First-principles data

We ran optB88-vdW//rev-vdW-DF2 on HCHO adsorbed on the Mo(110) surface precovered with 1.7 × 10^14 C$_6$H$_6$/cm² (surface cell area 1.75 nm²) (remark: the same calculation in rev-vdW-DF2 missed its lab check on clean surfaces; the clean surface's cell may differ in width) and found that its shift in adsorption energy vs. the clean surface (positive if weaker) is -0.01 eV.

We ran RPBE//rev-vdW-DF2 on atomic O adsorbed on Ru(10-15) precovered with 1.8 (Cp) per nm² (1.69 nm² cell) (remark: the same calculation in rev-vdW-DF2 missed its lab check on clean surfaces; the clean surface's cell may differ in width) and found that its shift in adsorption energy vs. the clean surface (positive if weaker) is -0.09 eV.

When RhCl(PF3)2* on O-precovered Rh(211), 7.9 O nm⁻² (cell cross-section 1.78 nm^2) is calculated with r²SCAN+rVV10//rev-vdW-DF2 (remark: the same calculation in rev-vdW-DF2 missed its lab check on clean surfaces; the surface itself rearranges; the layer rearranges into a higher form than its reference, and a lower one may exist; it may split as it lands; a bond is so stretched that an adsorbate may be little more than its pieces; an adsorbed state may be short-lived; the slab's lower magnetic state isn't used), the shift in adsorption energy vs. the clean surface (positive if weaker) is 1.63 eV.